Task: estimate the PBEsol result for an aluminum atom occupying a silicon lattice site in tetragonal yttrium disilicide (site fraction 1/20).
Answer: ΔE$_{sub}$ 0.03 eV

Q: What does r2SCAN+rVV10 give for an iron atom occupying a molybdenum lattice site in TiMo$_{2}$TaS$_{8}$ (space group No. 187) (site fraction 1/6)?
A: The ΔE$_{sub}$ is 3.28 eV.

Q: What does HSE06 give for a copper atom occupying an iridium lattice site (11-fold site) in Ir$_{3}$Si$_{2}$ (space group No. 164) (site fraction 1/18) (remark: doubtful: it includes the strain energy of another functional's geometry)?
A: The ΔE$_{sub}$ is 1.98 eV.

Q: What does HSE06 give for a lithium atom occupying an aluminum lattice site (11-fold site) in δ-Pd$_{2}$Al$_{3}$ (space group No. 164) (site fraction 1/18) (remark: doubtful)?
A: The ΔE$_{sub}$ is 0.93 eV.

Task: estimate the r2SCAN result for Ag substituting for Rh in Hf3RhCu2Al3 (space group P31m) (1 in 6).
Answer: ΔE$_{sub}$ 2.15 eV

Q: What does r2SCAN+SOC give for an iodine atom occupying a tellurium lattice site (next to 4 Zn) in Mg$_{2}$Zn$_{4}$Se$_{3}$Te$_{3}$ (space group No. 8) (site fraction 1/9) (remark: doubtful)?
A: The ΔE$_{sub}$ is 1.37 eV.

Q: What does HSE06 give for an oxygen atom occupying a sulfur lattice site in Ag$_{2}$CdSnS$_{2}$Se$_{2}$ (space group No. 42) (site fraction 1/8) (remark: doubtful: it includes the strain energy of another functional's geometry)?
A: The ΔE$_{sub}$ is -0.35 eV.

Q: What does HSE06 give for a silicon atom occupying a boron lattice site (site 1 of 2) in InAl$_{3}$B$_{2}$As$_{6}$ (space group No. 1) (site fraction 1/4) (remark: doubtful: it includes the strain energy of another functional's geometry)?
A: The ΔE$_{sub}$ is -0.71 eV.